Simulation summary

compound	case	theory	remark	stable charge state at the VBM of amorphous InGaZn4O7 [e]	defect charge state with the Fermi level at the conduction band edge of amorphous InGaZn4O7 [e]
N_i near the a-HfO2/a-InGaZn4O7 interface	0.6 Å into the amorphous HfO2 from interface 2, bonded to 3 O at charge +5, bonded to 1 Hf + 1 In + 1 O + 1 Zn at charge -1	HISS	one site in one model; shallow levels aren't counted; includes a wider rearrangement of the stack; the defect moves or rebonds away from this site; its depth differs with its charge	5	-1